(010)-oriented W2Si surface (Fddd), film thickness 4.2 Å; N12 (remark: doubtful: it includes the strain energy of another functional's geometry); γ_surf: 2.69 J m-2
Ag2TeI4 (I4/m), (100) surface, 16.0 Å film; DFT (LDA) (remark: doubtful: it includes the strain energy of another functional's geometry); γ_surf: 0.29 J m-2
(11-20)-oriented Ga4CuNi2Y surface (R-3m), film thickness 10.1 Å; DFT-r2SCAN; γ_surf: 1.26 J m-2
(001)-oriented NbTaHf2Ge2 surface (Immm), film thickness 22.0 Å; r2SCAN+SOC (remark: doubtful: it includes the strain energy of another functional's geometry); γ_surf: 1.90 J m-2
(100)-oriented WGaInO6 surface (P-421m), film thickness 4.7 Å; PET-OMat-S (machine-learned potential); γ_surf: 0.90 J m-2
(100)-oriented Rh3MnSc2 surface (Cmmm), film thickness 4.4 Å; DFT-r2SCAN; γ_surf: 1.81 J m-2
Ag2CuSbTe4 (I-42m), (100) surface, 9.3 Å film; DFT-PBEsol; γ_surf: 0.42 J m-2
(110)-oriented SnAg4Au4 surface (I4/mmm), film thickness 6.3 Å; DFT-HSE06 (remark: doubtful: it includes the strain energy of another functional's geometry); γ_surf: 0.97 J m-2
(110)-oriented WTa5 surface (P4/mmm), film thickness 4.6 Å; DFT-r2SCAN; γ_surf: 2.74 J m-2
(010)-oriented SnPb5Te6 surface (C2/m), film thickness 20.4 Å; DFT-HSE06 (remark: doubtful: it includes the strain energy of another functional's geometry); γ_surf: 0.30 J m-2
Sc4Te4Se (C2/m), (110) surface, 11.3 Å film; DFT-r2SCAN; γ_surf: 0.96 J m-2
(010)-oriented Ga3NP2 surface (Imm2), film thickness 10.9 Å; HSEsol (remark: doubtful: it includes the strain energy of another functional's geometry); γ_surf: 0.96 J m-2
(110)-oriented NiMoTi2 surface (P4/mmm), film thickness 8.7 Å; optB88-vdW (remark: doubtful: it includes the strain energy of another functional's geometry); γ_surf: 2.35 J m-2
(100)-oriented MnK2I5 surface (I4mm), film thickness 8.3 Å; TM (remark: doubtful: it includes the strain energy of another functional's geometry); γ_surf: 0.10 J m-2
(100)-oriented CoMnBaP2 surface (I-4m2), film thickness 7.6 Å; r2SCAN+rVV10 (remark: doubtful: it includes the strain energy of another functional's geometry); γ_surf: 1.12 J m-2
Cr4AuGeC2 (P-6m2), (11-20) surface, 7.2 Å film; DFT-PBEsol; γ_surf: 2.48 J m-2
(100)-oriented NiPd2 surface (I4/mmm), film thickness 5.4 Å; HSEsol (remark: doubtful: it includes the strain energy of another functional's geometry); γ_surf: 1.82 J m-2
(110)-oriented TiZr2Mg surface (P4/mmm), film thickness 4.3 Å; HISS (remark: doubtful: it includes the strain energy of another functional's geometry); γ_surf: 1.52 J m-2
(110)-oriented Ga2CuPd3 surface (P4/mmm), film thickness 4.4 Å; MACE-MPA-0 (machine-learned potential); γ_surf: 0.89 J m-2
(110)-oriented ordered Cd0.5Zn0.5S surface (Pmn21), film thickness 6.8 Å; MACE-MPA-0 (machine-learned potential); γ_surf: 0.30 J m-2
(11-20)-oriented BiSc2Se surface (R3m), film thickness 7.8 Å; MS-PBEl (remark: doubtful: it includes the strain energy of another functional's geometry); γ_surf: 0.77 J m-2
FeSeS (P213), (001) surface, 13.8 Å film; r2SCAN+rVV10; γ_surf: 1.31 J m-2
CsYCdBr6 (P312), (11-20) surface, 10.7 Å film; SOGGA (remark: doubtful: it includes the strain energy of another functional's geometry); γ_surf: 0.17 J m-2
(110)-oriented MgSr4Ba5 surface (P4/mmm), film thickness 6.1 Å; DFT-r2SCAN; γ_surf: 0.34 J m-2